DFT (r2SCAN) run on BaAuO2 in #194, [0001], [11-20] shear strain component = +1.12% finished: average DOS within approximately ±0.2 eV of the Fermi level = 1.555 states/eV per atom, E_strained − E_unstrained = 0.050 meV per atom, τ = 0.059 GPa
DFT (r2SCAN) run on SrCr2C2 in #139, -0.5% equibiaxial strain in (001) finished: average DOS within approximately ±0.2 eV of the Fermi level = 0.488 states/eV per atom, spin polarization near the Fermi level = 25.80 %, largest atomic spin magnetic moment = 1.798 μB, E_strained − E_unstrained = 0.485 meV per atom, ⟨σ∥⟩ (tension positive) = -0.516 GPa
DFT (r2SCAN) run on SrSnF6 in R-3m finished: mean atomic volume = 13.7 Å³ per atom
r2SCAN-L run on HfZrCN in #25 finished: mean atomic volume = 12.3 Å³ per atom
hybrid DFT (HSE06) run on BiSeO in #139, +2% [001] uniaxial strain finished: computed direct gap Eg,dir = 1.262 eV
PET-OMat-S+D3(BJ) (machine-learned potential) run on CsCdP in #129 finished: lowest Γ-point phonon frequency excluding acoustic modes (imaginary reported as negative) = 60.73 cm^-1, average lattice thermal conductivity at 300 K = 2.128 W m⁻¹ K⁻¹, phonon thermal conductivity κph in the plane normal to c at 300 K = 2.716 W m⁻¹ K⁻¹, c-axis lattice thermal conductivity at 300 K = 0.952 W m⁻¹ K⁻¹, average κL at 300 K (isotopically pure) = 2.149 W m⁻¹ K⁻¹
mBEEF run on HfAgSi in #187 finished: mean atomic volume = 16.7 Å³ per atom
optB88-vdW run on YSeI in #59, -2% equibiaxial strain in (001) finished: mean atomic volume = 34.8 Å³ per atom